DFT results

Within rev-vdW-DF2, surface-bound SiCl2F on silicon-terminated NbSi2(10-12) is found to have a minimum adsorbate–surface Si–Nb distance of 2.60 Å, a minimum adsorbate–surface Cl–Nb distance of 2.85 Å, a r(F–Si) within the adsorbate of 1.62 Å and a longest silicon-chlorine bond length in the adsorbate of 2.23 Å.